Computed values

[HSE06] LuOF in P2_1/c, no. 14: computed lowest direct bandgap = 6.60 eV
[HSE06] NaKTe in Pnma, no. 62: magnetization M = 0.00 Bohr magnetons per atom
[r²SCAN+U] Ni2Mn3F10 in C2/m: V/N = 12.0 Å3/atom
[r2SCAN] Mn2Zr3 in I4/mmm, no. 139: formation energy per atom = -0.01 eV atom⁻¹
[r2SCAN] SrB2O4 in I-4: ρ = 3.99 g cm⁻³, atomization energy per atom = 6.44 eV atom⁻¹
[HSE06] NaH2BS3O12 in C2: computed lowest direct bandgap = 8.11 eV
[PBEsol+DMFT at 600 K with a fixed double counting, paramagnetic] PtFe3 in R-3m, no. 166, double counting: fixed, kelvin: 600: computed paramagnetic-phase band gap from dynamical mean-field theory = 0.0 eV, maximum persistent local moment μ_loc (one Cartesian component, paramagnetic DMFT) = 2.4 μ_B, max. local √⟨m_z²⟩ (DMFT) = 2.71 μ_B
[PBE] Pd8W in I4/mmm, no. 139: magnetization M = 0.00 Bohr magnetons per atom